| Crystal | Symmetry | System | Functional | Remark | Result |
|---|---|---|---|---|---|
| OH-terminated SiO2(101) (α-cristobalite, single silanols, 4.9 OH nm⁻²) | - | etch step (*O)SiF3 + NH3(g) → *OH + SiF3(NH2)(g) (NH3 breaking the last Si-O back bond; once the site has reacted with 2 HF), lateral cell size: 1.63 nm² | transition-state theory on HSE06-D3(BJ)//r²SCAN+rVV10 | r2SCAN+rVV10 missed its lab check on barriers; a higher saddle may lie on the way; a lower path may exist | base-10 logarithm of the reaction rate in s⁻¹ per unoccupied site, starting from the gaseous reactant at 1 Torr and 250 °C -5.8; base-10 logarithm of the reaction rate in s⁻¹ per unoccupied site, starting from the gaseous reactant at 1 Torr and 600 °C -2.8; decadic logarithm of the barrier-crossing rate constant in s⁻¹ from the adsorbed state at 25 °C -12.3; decadic logarithm of the barrier-crossing rate constant in s⁻¹ from the adsorbed state at 250 °C -1.3; decadic logarithm of the barrier-crossing rate constant in s⁻¹ from the adsorbed state at 600 °C 4.6 |
| Nb_W in freestanding 1L WSe2 (2H phase, biaxial strain ε = +4%) | - | - | HSE06 hybrid DFT | such values missed their lab check | ε(+/0) − Ev -0.24 eV; donor ionization energy (+/0) 1.72 eV; ε(+1/0) − E_vac -5.83 eV; acceptor ionization energy (0/-) 0.56 eV; Ec − ε(0/-) 0.93 eV; ε(0/-1) − E_vac -5.04 eV |
| Ag_Si in TiSi2(111) (C54 phase, Si termination, depth 4.4 Å) | - | axis convention a < b < c | rev-vdW-DF2 | the clean surface is partly reconstructed | z(Ag) − z(top atoms of clean surface) -4.24 Å; Δr(Ag) relative to the lattice site 0.16 Å; closest silver–silicon contact distance 2.49 Å; closest silver–titanium contact distance 2.65 Å; Bader effective charge of Ag -0.65 e; maximum host-atom displacement Δr_max 0.21 Å |
| TaN (tantalum(III) nitride) | P-6m2, no. 187 | isolated [10-10] wire in vacuum, 0.99 nm in diameter,, 36-atom Ta18N18 repeat unit | r2SCAN meta-GGA | magnetic here, unlike the bulk, perhaps spuriously | Fermi-level DOS per atom 0.186 states/(eV atom) |
| clean Mo(110) single-crystal surface | - | ordered monolayer of the alkyne C14H26 (R-C≡CH → RCC* + ½ H2, R = dodecyl), packing density 4.77 molecules/nm², 1 per supercell | r²SCAN+rVV10 on rev-vdW-DF2 geometries | this kind of calculation missed its lab check; such changes were mostly too negative | work-function modification Δϕ due to the coating -0.88 eV |
| NiAl (nickel monoaluminide) | Pm-3m, no. 221 | Ni-site Ir | RPBE + defect scattering theory | not checked against measurements | residual resistivity per atomic percent in the dilute limit 3.28 μΩ cm per at.% |
| Si4O5N2 on Si(001) | - | O atom (bonded to 2 Si at 1.62 to 1.65 Å with an angle of 166°; 3.3 Å from the defect's centre; 0.6 Å into the amorphous Si4O5N2 from the interface) at a Si dangling bond (backed by three Si, a centre of the Pb family) with added F (charge 0; 0.9 Å into the Si from the interface) in a stack | HSE06 ΔSCF | atoms' shifts narrowly missed their lab check; one small model of the interface | ΔEB(O 1s) referenced to the average line position inside the a-Si4O5N2 layer without the defect -0.84 eV |
| a-InGaZnO (In:Ga:Zn = 1:2:1) | - | In atom (bonded to 5 O; 2.60 Å from the defect) at interstitial H (charge -1; as H on metal; nearest metals In at 1.8 Å, In at 2.6 Å, In at 3.2 Å, In at 3.4 Å and Ga at 3.4 Å) | r2SCAN meta-GGA | such values missed their lab check, which had only other elements; a learned potential made the glass; usually not the lowest form at this charge | ¹¹⁵In quadrupole coupling C_Q (eQV_zz/h) 154 MHz; EFG tensor asymmetry 0.69 |
| Hf4NiP | P4/mcc, no. 124 | - | r2SCAN meta-GGA | - | a 6.378 Å; unit cell dimension c 5.252 Å |
| gaseous In(mmp) | - | mmp: 1-methoxy-2-methyl-2-propoxo | PBE0-D3(BJ) | - | shortest In-O bond in the coordination sphere of the central atom 2.062 Å; longest indium-oxygen distance from centre to ligand 2.626 Å; IAO atomic charge at the In center 0.47 e; net Bader charge on the In center 0.71 e |
| Si2N2O | Cmc21 | N on O's site next to interstitial H, charge -1, spin 1/2, about Cs symmetry, nucleus: H with 1 N at 1.03 Å, part of the defect, 2.42 Å from the atom with the most spin | HSE06 hybrid DFT | this charge is never the stable one | ¹H HFC Axx (principal value of smallest magnitude) 152 MHz; ¹H principal hyperfine coupling constant (intermediate in magnitude) 152 MHz; ¹H A-tensor principal component of greatest magnitude 155 MHz |
| random fcc Cu0.917Ag0.083 solid solution | - | - | r2SCAN meta-GGA | - | mean Bader charge on copper atoms 0.01 e; mean Bader charge on silver atoms -0.16 e |